Calculated properties

Cu(111)/bcc Ta(110) CSL heterointerface containing La, most stable site, one solute atom per 0.78 nm², matched at 14:10 surface cells, rotated by 10.2°, Ta strained by 3.1% and -2.7% / DFT (r2SCAN) (remark: an idealized interface, with no sites tried inside the Ta) / shortest La-Cu distance from the solute 2.68 Å / Bader charge of the La solute 1.17 e / Voronoi volume of the La solute 15.2 Å³